Computed values

Crystal & Symmetry & Case & Functional & Remark & Result \\
\hline
monoclinic hafnium oxide & P2$_1$/c, no. 14 & Ca substituting for Hf next to Nb substituting for Hf (CaHf–NbHf), charge 0, spin 1/2, about C1 symmetry, nucleus: Hf with 7 O at 2.04 to 2.25 Å, 3.79 Å from the atom with the most spin & PBEsol on HSE06 geometries & this charge is never the stable one & spin density integrated over the atom's Voronoi cell -0.002 electrons \\
hydroxylated α-Al$_2$O$_3$(1$\bar{1}$02) substrate with 4.1 × 10¹⁴ terminal and 4.1 × 10¹⁴ bridging OH groups per cm² & - & O atom (bonded to H and C, and to Al of the surface; donating an H bond to O) of intact adsorbed acetic acid, θ = 0.82 nm⁻² & HSE06 ΔSCF on r2SCAN+rVV10 geometries & a bond of the surface opens & binding energy E$_b$ of the oxygen 1s level with respect to the vacuum level of the surface without adsorbates (calibrated to one measured line) 537.71 eV; O 1s CLS relative to the substrate component 1.95 eV \\
third transition state of the Ga-P cleavage reaction in the aqueous etching of GaP by HF (modeled with the Ga(OH)$_2$(H$_2$O)-PH$_2$ cluster) & - & no further explicit waters, etchant at 1 mol/L, a path on which the metal first binds the new group; at this point: Ga-P breaks & ωB97M-V/SMD//B3LYP-D4 & - & Ga-P Wiberg bond order (bond to the leaving group) 0.05; IAO charge on the central Ga atom 1.43 e; leaving-phosphorus IAO charge 0.05 e \\
gaseous LuMe & - & name: methyllutetium & G0W0@ωB97X-D3(BJ)//ωB97X-D3(BJ) & not checked against measurements & ionisation energy of occupied level 7, counted from the highest, degenerate levels grouped 36.5 eV \\
the aqueous oxidation of the Si-H bond of SiH(GeH3)2-H (a cluster model of SiGe) by H2O2 with HCl & - & 3 further explicit waters, etchant at 1 mol/L, its parts already together, one-step oxidation & PBE0-D3(BJ)/SMD//B3LYP-D4 & this method missed its lab check & effective activation Gibbs energy at 25 °C (maximum rise above the lowest preceding minimum, reactants included) 118.6 kJ mol⁻¹; lg(k/s⁻¹) per bond from Eyring theory at 25 °C and c(preassociated etchant) = 1 mol/L -8.0 \\
wurtzite AlN & P63mc & Zr on Al's site next to interstitial H, charge +1, spin 1/2, about Cs symmetry, nucleus: Al with 4 N at 1.88 to 1.90 Å, 3.63 Å from the atom with the most spin & r2SCAN on HSE06 geometries & this charge is never the stable one; the isotropic part lacks core polarization & ²⁷Al Fermi contact coupling A$_{iso}$ 9.14 MHz; ²⁷Al dipolar hyperfine coupling b (A$_∥$ = a$_{iso}$ + 2b) 0.88 MHz \\
Ga$_2$O$_3$ (amorphous) & - & O atom (bonded to 3 Ga; 2.78 Å from the defect) at an O vacancy (charge 0; the missing O was bonded to 3 Ga; nearest metals Ga at 1.4 Å, Ga at 1.7 Å, Ga at 2.3 Å, Ga at 3.3 Å and Ga at 3.4 Å) & HSE06 on r2SCAN geometries & such values missed their lab check; a learned potential made the glass; includes a lasting rearrangement of the glass & C_Q (e²qQ/h) of ¹⁷O 5.57 MHz \\
anatase TiO2 & I41/amd & Cr on Ti's site, charge 0, spin 1, about C2v symmetry, nucleus: O with 2 Ti at 1.88 to 1.89 Å and 1 Cr at 2.06 Å, 2.06 Å from the atom with the most spin & DD-PBE0 on HSE06 geometries & - & ¹⁷O Fermi contact term 0.26 MHz; axial component of the ¹⁷O hyperfine tensor, (A∥ − A$_{iso}$)/2 -1.88 MHz; ¹⁷O quadrupolar coupling constant C$_Q$ 1.76 MHz; spin density integrated over the atom's Voronoi cell 0.008 electrons \\
In-Zn-O in the amorphous phase (In:Zn at. ratio 2:1) & - & O atom (neighbours Zn at 1.97 Å (which has 4 O), In at 2.15 Å (4 O), In at 2.22 Å (6 O), In at 2.34 Å (6 O); 2.69 Å from the defect) at an O vacancy (charge +2; the missing O was bonded to 3 In; nearest metals In at 2.0 Å, In at 2.5 Å, In at 3.4 Å, In at 3.5 Å and In at 3.7 Å) & HSE06 ΔSCF on r2SCAN geometries & not checked against measurements; a learned potential made the glass; without the cell's charged background, about 0.2 eV higher per unit of positive charge & ΔBE(O 1s) relative to the O mean in the defect-free film 0.35 eV \\
perovskite SrHfO$_3$ with 2 substitutional Nd_Sr and 1 V_Sr in 8 formula units & - & most stable configuration found, stress-free, Pm symmetry, pseudocubic setting (a ≤ b ≤ c) & r2SCAN+rVV10 & not checked against measurements; includes local shifts around the defects & average Hf polar off-centering along a 0.023 Å; b component of the average Hf polar displacement 0.000 Å; mean polar off-centring of hafnium along the c axis 0.026 Å; formal-charge ionic polarization 8.6 μC cm⁻² \\
a-SiO$_2$ with an areal fluorine density of 4.1×10¹⁴ cm⁻² & - & etch step (*O)SiF3 + CF3(g) → *OCF3 + SiF3(g) (CF3• breaking the last Si-O back bond, from the O side; once the site has reacted with 1 HF), initial Si site coordination: 3 F at 1.56/1.56/1.57 Å + 1 O at 1.60 Å, A$_{cell}$ = 1.45 nm² & RPBE//r2SCAN+rVV10 & not checked against measurements; includes a rearrangement after desorption; one patch of a glass that a learned potential made; one site of one small amorphous model; the surface is metastable, as it has a lower form & desorption energy of the gaseous reaction product -0.72 eV \\
In$_2$O$_3$ (amorphous) & - & O atom (bonded to 4 In; 3.27 Å from the defect) at interstitial H (charge -1; as a hydroxyl; nearest metals In at 2.6 Å, In at 2.7 Å, In at 2.7 Å, In at 2.9 Å and In at 2.9 Å) & HSE06 on r2SCAN geometries & such values missed their lab check; a learned potential made the glass; metals trap two of the electrons, and in HSE06 such forms are almost never as stable as charge +1; includes a lasting rearrangement of the glass & C_Q (e²qQ/h) of ¹⁷O -3.82 MHz \\